First-principles data

compound	symmetry	system	theory	remark	result
Ge(110) capped by a monolayer of H, one on each topmost Ge	-	etch step (*Ge)(*GeH)GeCl2 + Cl(g) → (*GeH)GeCl3 + *Ge• (Cl• breaking the Ge-Ge back bond; once the site has reacted with 1 HCl), surface unit cell of 1.36 nm²	r2SCAN+rVV10	this method missed its lab check on barriers; no saddle was found; semilocal DFT tends to lower or remove radicals' barriers	transition-state energy relative to the initial state of the path 0.00 eV
reaction Ir(MeCp)(chd)* → Ir(MeCp)* + chd* on Ir(211) precovered with 7.7 NH per nm²	-	1.82 nm² cell, chd: 1,3-cyclohexadiene	r2SCAN+rVV10//rev-vdW-DF2	the same calculation in rev-vdW-DF2 missed its lab check on clean surfaces' barriers; the barrier may be far too high, as the path may not begin at the reactant's lowest pose; a lower path may have been missed; DFT didn't follow the whole path	transition-state energy referenced to the vapour-phase reactant -0.18 eV
OH-terminated α-cristobalite SiO2(101) with 4.9 single Si-OH groups per nm²	-	band of the symmetric C-H stretch of CH3 bonded to O (one mode per cell) at the reacting site after the step O-HfCl3* + MeOH → O-HfCl2(OMe)* + HCl (earlier: HfCl4 binds at O-H and loses Cl as HCl), 1.6 nm² supercell	rev-vdW-DF2	such values missed their lab check in r2SCAN+rVV10; the product may have lower forms	ν̃_harm 2923 cm-1
zinc blende BP	F-43m	H atom occupying a P lattice site, 300 K, 1E20 defects/cm3, defect charge -1 e, 1 unpaired e⁻, H relaxed away from the ideal site, RTA solution without free-carrier scattering	HSE06 (partly with r2SCAN force constants) + T-matrix and Boltzmann transport	the same calculation in r2SCAN missed its lab check on dopants that give free carriers; leaves out scattering by the defect's spin or reorientation; from a small supercell, whose images affect the defect strongly	50% accumulation frequency of the lattice thermal conductivity 3.2 THz; Λph at 50% cumulative κph 750 nm
theta-Al2O3	C2/m	vacancy of Al next to interstitial H, charge -1, Cs symmetry	RPBE at r2SCAN's lattice	-	hydrogen–oxygen bond distance in the defect center 0.976 Å; H...O separation between the hydrogen of the defect and the closest acceptor it points towards 2.106 Å
clean (-111) face of HfO2 in the monoclinic phase	-	I atom (bonded to 2 Hf of the surface) of reacted SiI4 (split into I3Si (on Hf and O) and I (on Hf)), coverage 0.76 × 10¹⁴ cm⁻²	PBEsol ΔSCF on r2SCAN+rVV10 geometries	not checked against measurements; other products may be lower	I 3d5/2 binding energy minus that of I bonded to Si in gaseous SiI4 -2.47 eV
Mg3CdTe4	P-43m	interstitial Ta, an ordered alloy, in the growth that favours it most, with chemical potentials relative to the elements of 0 eV for Ta	r2SCAN+rVV10 with HSE06 band edges	a lower state may be missing; not checked against measurements	formation energy E_f of the defect with charge +2 for a Fermi level at the top of the valence band 0.96 eV; formation energy E_f of the defect with charge +1 for a Fermi level at the top of the valence band 2.76 eV; formation energy E_f of the defect with charge 0 for a Fermi level at the top of the valence band 5.24 eV; formation energy E_f of the defect with charge -1 for a Fermi level at the top of the valence band 7.81 eV; formation energy E_f of the defect with charge -2 for a Fermi level at the top of the valence band 10.93 eV; midgap formation energy 3.72 eV
HF2⁻ attack on a MoO2(OH)-OMoO2OH cluster representing MoO3 with Mo–O bond rupture in aqueous medium	-	+3 explicit H₂O, c(etchant) = 1 mol/L, metal first coordinates the entering group, alternative to the most favorable path found	LC-ωPBE-D3(BJ)/SMD//B3LYP-D4	this method missed its lab check; the metal has fewer neighbors than in many solids, so may react far more easily than its film; the metal may hold too few waters; ωB97M-V's barriers on metals are below measured ones; forms with a further bridge, which can be much lower, were left out	Δ‡G at 25 °C (greatest increase from the reactants or any preceding local minimum) 24.9 kJ/mol
pristine bixbyite-type In2O3(111)	-	O atom (bonded to Mo, and to In of the surface) of intact adsorbed MoO2Cl2, coverage 0.56 × 10¹⁴ cm⁻²	PBEsol ΔSCF on r2SCAN+rVV10 geometries	not checked against measurements; at best metastable, as a reacted form is lower; less sure, as electrons probably drifted into a level that the hole pulls down	O 1s binding energy minus that of O bonded to Mo in gaseous MoO2Cl2 -2.00 eV
a single Ru adatom on one layer of pseudomorphic Cu on Co(0001)	-	-	r2SCAN+rVV10	not checked against measurements; the added element's arrangement is assumed	Ea for hopping along the fast-diffusion direction 0.028 eV
the transition state of the gas-phase ligand exchange Mo(N(CH3)2)4 + SiH2I2 → Mo(N(CH3)2)3I + SiH2IN(CH3)2	-	singlet path, step 2 of 2	ωB97X-D3(BJ)	-	scissile Mo–N bond distance 2.21 Å; Mayer bond order of the Mo–N bond broken in the reaction 0.46; scissile Si–I bond distance 2.65 Å; Mayer bond order of the Si–I bond broken in the reaction 0.68; r(Mo–I) for the bond made in the reaction 2.86 Å; MBO of the Mo–I bond that forms in the reaction 0.54
Si monovacancy near the interface between Si3N4 and Si(001)	-	1.2 Å from interface 1 on the Si side	HSE06 hybrid DFT	one site in one model; includes a wider rearrangement of the stack; the carrier is trapped on other atoms nearby; its rebonding leaves an atom further out short of a bond; this method missed its lab check	ε(0/-1) − E_VBM, Si 0.56 eV
tetragonal Ta2Si	I4/mcm	freestanding 1.76-nm-thick (101)-oriented thin film, atomic layers: 27, termination: Ta on Si (both faces), unrelaxed first interlayer spacing: 0.34 Å, temperature: 300 K, current direction: [010]	PBEsol + non-self-consistent spin-orbit coupling on rescaled r2SCAN geometries	not checked against measurements	ballistic conductance per unit width for a Fermi level shift of -0.2 eV 4.24 G₀/nm; ballistic conductance per unit width for a Fermi level shift of -0.1 eV 4.29 G₀/nm; ballistic conductance per unit width for a Fermi level shift of +0.1 eV 3.72 G₀/nm; ballistic conductance per unit width for a Fermi level shift of +0.2 eV 3.99 G₀/nm
aqueous reaction CH3C(O)OOH + H16GeOSi9 (SMILES [OH][Ge]12[SiH2][SiH]3[SiH2][SiH]([SiH2][SiH]([SiH2]3)[SiH2]1)[SiH2]2) → CH3COOH + H16GeO2Si9 (SMILES [OH][Ge]12[O][SiH2][SiH]3[SiH2][SiH]([SiH2][SiH]([SiH2]3)[SiH2]1)[SiH2]2)	-	purely implicit solvation in pure water, undissociated molecules at 1 M	ωB97M-V/C-PCM//B3LYP-D4	checked against only a few measurements	ΔG of reaction (25 °C) -423.4 kJ/mol
amorphous-phase InGaZnO4	-	H atom (neighbours Ga at 1.61 Å (which has 3 O), Zn at 2.16 Å (4 O), In at 2.26 Å (5 O); nearest O at 2.42 and 2.67 Å) at an O vacancy holding one H (charge 0; as H on metal; the missing O was bonded to 1 In, 2 Ga and 1 Zn; nearest metals Ga at 1.8 Å, Zn at 2.1 Å, In at 2.3 Å, Ga at 2.4 Å and In at 3.3 Å)	LAK on r2SCAN geometries	not checked against measurements; a learned potential made the glass; it may ionize in a larger cell; this form is never the stable one in HSE06	¹H isotropic hyperfine coupling constant 6.2 MHz; principal hyperfine parameter Aii of ¹H (smallest in magnitude) 5.5 MHz; middle eigenvalue of the ¹H hyperfine matrix (ordered by magnitude) 5.9 MHz; largest-magnitude principal value of the ¹H hyperfine tensor 7.3 MHz
amorphous multicomponent oxide with In, Ga and Zn cations in a mole ratio of 1:4:1	-	Ga atom (bonded to 5 O at 1.86 to 2.04 Å) (the higher in coupling of 2 such), no defects, quench #4	HSE06 on r2SCAN geometries	such values missed their lab check; a learned potential made the glass	⁷¹Ga quadrupole coupling C_Q (eQV_zz/h) 22.6 MHz